Computed values

crystal, theory, remark, barrier to pass through the sheet from where it lands (from above) [eV], barrier to pass through the sheet from where it lands (from below) [eV]
one Cs atom on free-standing monolayer InSe with one Se vacancy in the upper face, HSE06+rVV10 on r²SCAN+rVV10 geometries, not checked against measurements; may not be converged, 3.32, 3.45